Computed values

## (11-20) HfMoCN surface in P3m1, No. 156, 4.5-Å-thick slab
DFT-LDA results
work function Φ: 3.71 eV